DFT results

compound; symmetry; functional; result
U3NpOs2; Cm; r2SCAN; "states at the Fermi level per eV per atom of its element (U 6d) 0.23; states at the Fermi level per eV per atom of its element (U 5f) 1.28; states at the Fermi level per eV per atom of its element (Np 6d) 0.19; states at the Fermi level per eV per atom of its element (Np 5f) 1.19; states at the Fermi level per eV per atom of its element (Os 5d) 0.32"
URhIn; P-62m; r2SCAN; "states at the Fermi level per eV per atom of its element (U 6d) 0.48; states at the Fermi level per eV per atom of its element (U 5f) 1.69; states at the Fermi level per eV per atom of its element (Rh 4d) 0.27; states at the Fermi level per eV per atom of its element (In 5s) 0.027; states at the Fermi level per eV per atom of its element (In 5p) 0.39"
Mg3RhPt2In3; P-62m; r2SCAN; "states at the Fermi level per eV per atom of its element (Rh 4d) 0.58; states at the Fermi level per eV per atom of its element (Pt 5d) 0.17; states at the Fermi level per eV per atom of its element (In 5s) 0.099; states at the Fermi level per eV per atom of its element (In 5p) 0.48"
VNiPt14; P4/mmm; r2SCAN; "states at the Fermi level per eV per atom of its element (V 3d) 1.50; states at the Fermi level per eV per atom of its element (Ni 3d) 1.16; states at the Fermi level per eV per atom of its element (Pt 5d) 1.13"
CaSc3Zn4; P4/mmm; r2SCAN; "states at the Fermi level per eV per atom of its element (Ca 3d) 0.52; states at the Fermi level per eV per atom of its element (Sc 3d) 1.06; states at the Fermi level per eV per atom of its element (Zn 3d) 0.014"
CaAg6In6; Immm; r2SCAN; "states at the Fermi level per eV per atom of its element (Ca 3d) 0.55; states at the Fermi level per eV per atom of its element (Ag 4d) 0.054; states at the Fermi level per eV per atom of its element (In 5s) 0.079; states at the Fermi level per eV per atom of its element (In 5p) 0.39"
Mg2AgAu4In; R-3m; r2SCAN; "states at the Fermi level per eV per atom of its element (Ag 4d) 0.041; states at the Fermi level per eV per atom of its element (Au 5d) 0.054; states at the Fermi level per eV per atom of its element (In 5s) 0.099; states at the Fermi level per eV per atom of its element (In 5p) 0.40"
Y2Zn2InAl; Cm; r2SCAN; "states at the Fermi level per eV per atom of its element (Y 4d) 0.96; states at the Fermi level per eV per atom of its element (Zn 3d) 0.014; states at the Fermi level per eV per atom of its element (In 5s) 0.009; states at the Fermi level per eV per atom of its element (In 5p) 0.23; states at the Fermi level per eV per atom of its element (Al 3p) 0.26"